Computed values

Formula & Space group & Method & Enthalpy of formation [eV/atom] \\
\hline
LiYH$_4$ & Pban, orthorhombic & r2SCAN meta-GGA & -0.5 \\
AgRhS$_2$ & R3m, rhombohedral & r2SCAN+rVV10 & -0.4 \\